Compound, Symmetry, Case, Method, Remark, Result
c-boron nitride, -, "Si substitutional on B paired with a S substitutional on N (Si_B–S_N), lowest-energy structure taken separately for each charge", DD-r2SCAN, the pair may not be bound; not checked against measurements, "relaxation volume (charge +1, Fermi level at the valence band top) 16.8 Å³; relaxation volume (charge +1, Fermi level at the conduction band bottom) 17.4 Å³; slope of the formation energy with tensile biaxial strain in the (001) plane (charge +1, Fermi level at the valence band top) -677 meV/%; slope of the formation energy with tensile strain under uniaxial stress along [110] (charge +1, Fermi level at the valence band top, minimum over orientations) -371 meV/%; slope of the formation energy with tensile strain under uniaxial stress along [110] (charge +1, Fermi level at the valence band top, maximum over orientations) -312 meV/%"
"bixbyite-phase Y₂O₃(111) after hydroxylation, with 3.1 OH/nm² in bridging positions", -, "O atom (in C2H3O2; bonded to C, and to 2 Y of the surface) of reacted acetic acid (split into C2H3O2 (on Y) and H (on O)), surface coverage 0.52 nm⁻²", PBEsol ΔSCF on r2SCAN+rVV10 geometries, "its lab check passed, but had no case like this; other products may be lower", "core-level O 1s binding energy (from the vacuum level of the adsorbate-free surface, calibrated to one measured line) 535.92 eV; core-level O 1s binding-energy shift (relative to the substrate's own line) 2.77 eV"
"RuO₂ (110) surface, no adsorbates", -, "etch step CHF3(g) → CHF2 (on 1 O and 1 Ru) + F (on 1 Ru) (CHF3 breaking its C-F bond), 1.18 nm² surface cell", rev-vdW-DF2//r2SCAN+rVV10, not checked against measurements; its electronic state is in doubt; r2SCAN+rVV10's magnetism here may be an artefact, activation barrier (from the adsorbed state) 1.49 eV; transition-state energy (relative to the separated reactants) 0.90 eV; reverse barrier 2.66 eV; overall barrier (largest rise from any state to a later one) 1.49 eV
hexagonal lanthanum(III) oxide, -, "Zr substitutional on La paired with a N substitutional on O (Zr_La–N_O), charge +3, spin 1/2, on the O site with 4 La at a mean 2.39 Å, about C1 symmetry, nucleus: La with 7 O at 2.32 to 2.75 Å and 1 N at 3.26 Å, 3.26 Å from the atom with the most spin", PBEsol on HSE06 geometries, the isotropic part lacks core polarization, isotropic ¹³⁹La hyperfine coupling a 17.6 MHz; axial ¹³⁹La hyperfine coupling b (A∥ = a + 2b) 7.68 MHz
amorphous gallium-zinc oxide (2:1 Ga:Zn), -, "Zn atom (with a share of the trapped electrons; neighbours O at 1.98, 2.04 and 2.09 Å; nearest metal Ga at 2.35 Å; 1.25 Å from the defect) at an O vacancy with one H 4.1 Å away (charge -1; as H on metal; the missing O was bonded to 2 Ga and 1 Zn; the metals nearest to the vacant site are Zn at 1.3 Å, Ga at 1.4 Å, Ga at 2.5 Å, Ga at 3.3 Å and Ga at 3.7 Å)", r2SCAN ΔSCF, "not checked against measurements; a learned potential made the glass; metals trap two of the electrons; includes a lasting rearrangement of the glass; without the cell's charged background, about 0.2 eV higher per unit of positive charge", core-level Zn 2p binding-energy shift (relative to its element's mean in the defect-free film) -0.66 eV
O_i near the interfaces of Hf₀.₅Zr₀.₅O₂ with a SiO₂ interlayer on Si(001), -, "0.6 Å into the Si from interface 1, the upper (001) face of Si against SiO2, bonded to 2 Si at charge 0, bonded to 2 Si at charge -2, Fermi level at the VBM of Si, against O2 molecules", r2SCAN, one site in one model; its rebonding leaves an atom further out short of a bond; not converged with the cell's size; its depth differs with its charge; not checked against measurements, formation energy (charge -1) -3.29 eV; formation energy (charge -2) -2.62 eV
monoclinic zirconium oxide, -, "vacant O site paired with a Ga substitutional on Zr (Va_O–Ga_Zr), charge 0, spin 1/2, on the O site with 3 Zr at a mean 2.09 Å, about C1 symmetry, nucleus: O with 3 Zr at 2.06 to 2.17 Å, 4.58 Å from the atom with the most spin", r2SCAN on HSE06 geometries, this charge is never the stable one; in a test radical the isotropic part was over 25% off the all-electron value, isotropic ¹⁷O hyperfine coupling a -15.0 MHz; axial ¹⁷O hyperfine coupling b (A∥ = a + 2b) -5.22 MHz
PtSi, Pnma, off-center Cl on the Pt site, PBEsol + defect scattering theory, "not checked against measurements; the crystal distorts easily, so it may depend on the cell; another form may be the real one", residual resistivity in the dilute limit (averaged over directions) 63.3 μΩ cm per at.%; residual resistivity in the dilute limit (along a) 62.7 μΩ cm per at.%; residual resistivity in the dilute limit (along b) 58.7 μΩ cm per at.%; residual resistivity in the dilute limit (along c) 68.3 μΩ cm per at.%
cubic scandium(III) oxide, Ia-3, "Mg substitutional on Sc paired with a F substitutional on O (Mg_Sc–F_O), lowest-energy structure taken separately for each charge", DD-r2SCAN, the pair may not be bound; not checked against measurements, "lowest principal value of the elastic dipole (positive if it expands the crystal) (charge -2, Fermi level at the valence band top) 2.6 eV; middle principal value of the elastic dipole (positive if it expands the crystal) (charge -2, Fermi level at the valence band top) 5.9 eV; highest principal value of the elastic dipole (positive if it expands the crystal) (charge -2, Fermi level at the valence band top) 6.6 eV"
single Zr adatom at a close-packed step of fcc Co(100), -, -, transition-state theory on r2SCAN+rVV10 with RPBE's prefactor, this method missed its lab check on barriers, rate per path of hopping on the terrace (25 °C) 8.2e+07 s⁻¹; rate per path of hopping on the terrace (100 °C) 6e+08 s⁻¹; rate per path of hopping on the terrace (250 °C) 5.7e+09 s⁻¹; rate per path of hopping on the terrace (400 °C) 2e+10 s⁻¹
amorphous-phase In₂O₃, -, "reaction In-O + H2S → In-SH + H-O of one molecule with one In-O bond, reacting In–O bond of 2.12 Å, one selected for a low-lying TS, attacked In 6-fold coordinated by O, leaving O with 3 In neighbours at 93° and 102° to the bond, molecule not yet present", r2SCAN+rVV10, a learned potential made the glass, Bader charge of the attacked In 1.92 e; Bader charge of the leaving O -1.25 e
the aqueous oxidation of the Ge-Si bond of GeH(SiH3)(OH)-SiH3 (a cluster model of SiGe) by ClO⁻, -, "3 further explicit waters, etchant at 1 mol/L, an alternative to the lowest path found, one-step oxidation", LC-ωPBE-D3(BJ)/SMD//B3LYP-D4, "this method missed its lab check; only the oxidant's O transfer was searched, and its Cl transfer may be much faster; ωB97M-V's barriers for Ge and SiGe are far above those from measured etch rates", Gibbs energy barrier at 25 °C (largest rise from the reactants or any minimum reached first) 73.2 kJ/mol
amorphous-phase Zr₂Al₂O₇, -, "reaction Zr-O + NH3 → Zr-NH2 + H-O of one molecule with one Zr-O bond, one typical site: 2.17 Å bond, attacked Zr with 8 O neighbors, leaving O with 1 Al and 2 Zr neighbors, angles to the bond 97° and 112°", r2SCAN on r2SCAN+rVV10 geometries, the same calculation in r2SCAN+rVV10 missed its lab check on reaction energies; a learned potential made the glass; other bonds change too; the search is unsure in glasses with a metal; the attacked bond doesn't fully break, "reaction energy (from the free gas and the empty glass, negative if favourable) 2.85 eV"
4H-carborundum, -, "Tc substitutional on Si (Tc_Si), 4H polytype, charge +1, spin 1, on the quasi-cubic site of Si, about C3v symmetry, nucleus: Si with 4 C at 1.88 to 1.90 Å, 3.15 Å from the atom with the most spin, mean of 9 alike", DD-PBE0 on HSE06 geometries, -, net spin on the atom (in its Voronoi cell) 0.020 electrons
molybdenite (molybdenum(IV) sulfide), P6₃/mmc, "Ti substitutional on Mo paired with a N substitutional on S (Ti_Mo–N_S), 2H polytype, at the measured lattice, charge -1, Cs symmetry, local vibrational mode: the 2nd highest of 5, mainly a stretch of Ti-N", r2SCAN, -, harmonic wavenumber 576 cm-1; harmonic wavenumber (¹⁵N in place of ¹⁴N at the defect's N) 560 cm-1; harmonic wavenumber (⁴⁶Ti in place of ⁴⁸Ti at a Ti 1.96 Å from the defect's N) 578 cm-1
IrAl, Pm-3m, "randomly placed F atoms on Ir sites, 6.1 per 100 lattice sites, or 12% of the Ir sites, atoms at rest, averaged over directions", LDA + Kubo-Greenwood on PBEsol geometries, "spin-orbit coupling, which is left out, would probably raise it; many defects may have changed form on relaxing; not fully relaxed", residual resistivity 141 μΩ cm; residual resistivity per defect concentration 23 μΩ cm per % of sites
a single W adatom on Ru(0001) with Pd in a quarter of its top layer, -, -, r2SCAN+rVV10, the added element's arrangement is assumed, distance to the nearest Ru atom (at its lowest site) 2.33 Å; height above the clean surface's outermost atom (at its lowest site) 1.50 Å; Bader charge (at its lowest site) 0.52 e; magnitude of its Hirshfeld spin moment (at its lowest site) 0.00 μB
CoCl₂(10-14) with an extra CoCl₂ formula unit, -, "reaction Co(hfac)* + Cl* + Hhfac(g) → Co(hfac)2* + HCl(g) at the added Co atom (originally bonded to 4 Cl), 1.49 nm² surface cell", HSE06-D3(BJ)//r2SCAN+rVV10, not checked against measurements, reaction energy of the ligand's uptake 0.11 eV
a free-standing (101) film of 6 cation layers cut from anatase (I41/amd) TiO2, -, "2×1 cell, bare, doped with 2 Al for Ti and 1 O vacancy per 39 Å² cell, dopants in the second cation layer", r2SCAN on r2SCAN+rVV10 geometries, the same calculation in r2SCAN+rVV10 missed its lab check, segregation energy from the film's middle (negative if favorable) -0.060 eV per Al
one additional N atom incorporated in an amorphous Ti₃₅Si₂₂N₄₃ matrix, -, "in one cell, at the most stable site, with nearby atoms Si 1.73, Ti 2.03, Ti 2.06, Ti 2.28, Ti 2.31 Å away, without zero-point energy", RPBE on rescaled r2SCAN geometries, not checked against measurements; a learned potential made the glass, "solution energy at the most stable site (per atom, from N2 gas) -1.77 eV"
hydroxylated (101) face of α-cristobalite SiO₂ with 4.9 OH nm⁻² present as single silanols, -, "band of the rock of CH3 bonded to N (mixed with the antisymmetric N-C stretch of CH3 bonded to N; the 2nd highest in wavenumber of 3 such; 8 modes per cell) at the reacting site after the step Zn-O-H* + Hf(NMe2)4 → Zn-O-Hf(NMe2)3* + HNMe2 (earlier: ZnMe2 binds at O-H and loses Me as CH4, then H2O replaces the grafted group's Me with OH, releasing CH4), cell area 1.6 nm²", r2SCAN+rVV10, such values missed their lab check in r2SCAN+rVV10; the product may have lower forms, harmonic wavenumber (intensity-weighted mean) 1126 cm-1; harmonic wavenumber with D in place of H 896 cm-1
amorphous gallium-zinc oxide (5:1 Ga:Zn), -, "O atom (bonded to 3 Ga; 3.35 Å from the defect) at an O vacancy holding one H (charge +1; as H on metal; the missing O was bonded to 2 Ga and 1 Zn; nearest metals Ga at 2.0 Å, Ga at 2.0 Å, Zn at 2.6 Å, Ga at 3.1 Å and Ga at 3.3 Å)", r2SCAN, "not checked against measurements; a learned potential made the glass; without the cell's charged background, about 0.2 eV higher per unit of positive charge; with the core hole its sign may differ", initial-state O 1s binding-energy shift (relative to its element's mean in the defect-free film) 0.28 eV; initial-state O 1s binding-energy shift (relative to the same atom without the defect) 0.07 eV
"a-SiOₓ (x = 1.75, Si₄₀O₇₀ model)", -, "reaction Si-O + HCl → Si-Cl + H-O of one molecule with one Si-O bond, at one 1.64 Å bond picked for a low product, with the attacked Si bonded to 3 O and 1 Si, and the leaving O to 2 Si at an angle of 139° to the bond", transition-state theory on r2SCAN+rVV10, "not checked against measurements; the glass is a bond-switching model; may be several orders of magnitude too high; rough, as the saddle's unstable mode wasn't resolved; no tunnelling or back reaction", "log10 of the rate constant in s⁻¹ (once the molecule is beside the bond, 25 °C) 4.3; log10 of the rate per bond in s⁻¹ (in equilibrium with the gas at 1 bar, 25 °C) -14.8"
amorphous indium-zinc oxide (1:5 In:Zn), -, "O atom (bonded to 4 Zn; 2.86 Å from the defect) at an O vacancy holding one H (charge -1; as H on metal; the missing O was bonded to 2 In and 2 Zn; nearest metals Zn at 1.8 Å, In at 2.3 Å, In at 2.4 Å, Zn at 2.7 Å and Zn at 3.6 Å)", LAK on r2SCAN geometries, "such values missed their lab check; a learned potential made the glass; it may ionize in a larger cell; metals trap two of the electrons, and in HSE06 such forms are almost never as stable as charge +1", quadrupole coupling C_Q of ¹⁷O 1.62 MHz
"BPSG (Si₂₈B₆P₄O₇₅ model, Si:B:P = 14:3:2)", -, "reaction B-O + HBr → B-Br + H-O of one molecule with one B-O bond, mean value for 3 representative bonds", PBE0-D3(BJ) on r2SCAN+rVV10 geometries, "barely checked against measurements; the glass is a bond-switching model; probably about 0.2 eV too low, to judge by coupled cluster on molecules; at some sites the attacked bond doesn't fully break; at some sites a higher saddle may lie on the way", transition-state energy (relative to the free gas and the empty glass) 1.50 eV; activation barrier (from the molecule's lowest state beside the bond) 1.47 eV
amorphous gallium-zinc oxide (1:2 Ga:Zn), -, "O atom (bonded to 2 Ga and 1 Zn; 2.61 Å from the defect) at interstitial H (charge -1; as H on metal; nearest metals Zn at 1.7 Å, Ga at 1.8 Å, Ga at 2.7 Å, Zn at 2.8 Å and Zn at 3.0 Å)", HSE06 on r2SCAN geometries, such values missed their lab check; a learned potential made the glass; usually not the lowest form at this charge; includes a lasting rearrangement of the glass, quadrupole coupling C_Q of ¹⁷O 5.96 MHz
a single Ti adatom at an A step (with a square microfacet) of Cu(111), -, -, transition-state theory on r2SCAN+rVV10, "this method missed its lab check on barriers; the adatom is metastable, as it's lower once it enters or rearranges the surface", rate per path of descending the step by a hop (25 °C) 0.0015 s⁻¹; rate per path of descending the step by a hop (100 °C) 1.5 s⁻¹; rate per path of descending the step by a hop (250 °C) 4300 s⁻¹; rate per path of descending the step by a hop (400 °C) 350000 s⁻¹
Bi on Ti's site in amorphous Ti47N33O20, -, mean over sites, r2SCAN, not checked against measurements; a learned potential made the glass; only 2 sites gave a value; sites were chosen for an easy hop of the host's atom, binding energy to a neighbouring Ti vacancy (positive if they attract) 0.59 eV
CuAu-I ordered InGaAs2, P-4m2, "Si on In's site next to a vacancy of In, In and Ga in alternate (001) planes (the real alloy is mostly random), charge -2, atom: Si with 4 As at 2.39 to 2.43 Å, part of the defect", r2SCAN, -, Bader charge of Si (ground state) 1.01 e
bare AlN(10-10), -, "ordered monolayer of the carboxylic acid C9H18O2 (R-COOH → RCOO* + H*, R = octyl, H* on a surface anion), 4.32 molecules per nm², 2 per cell", optB88-vdW on rev-vdW-DF2 geometries, not checked against measurements, "reaction energy per molecule (from the uncoated surface and the gas, negative if favourable) -4.94 eV"
bare Ta(110), -, "surface Ta atom (bonded to 10 Ta, and to N of the adsorbate; 0.3 Å above the adsorbate-free surface's top heavy atom; one of 2 alike) beside reacted SiH(NMe2)3 (split into C6H18N3Si (on Ta) and H (on Ta)), coverage 0.81 per nm²", PBEsol ΔSCF on r2SCAN+rVV10 geometries, "its lab check passed, but had no case like this; other products may be lower", "core-level Ta 4f7/2 binding energy (from the Fermi level, calibrated to one measured line) 22.20 eV; core-level Ta 4f7/2 binding-energy shift (relative to the substrate's own line) 0.64 eV"
HfO2, -, "recoiling Hf atom, monoclinic baddeleyite structure, axes a < b < c, β = 99°, bonded to 7 O, 192-atom cell at 0 K, kicked about 3° off [001], 31° from pointing at a bonded neighbour, on a line that passes 1.1 Å from the O atom 1.8 Å ahead, one trajectory after a recoil of 39.1 eV", r2SCAN molecular dynamics, -, time of the highest potential energy 135.7 fs; distance of the struck atom from its site (at the highest potential energy) 3.76 Å; closest Hf-Hf approach in the cell 2.30 Å; closest Hf-O approach in the cell 1.67 Å; closest O-O approach in the cell 2.06 Å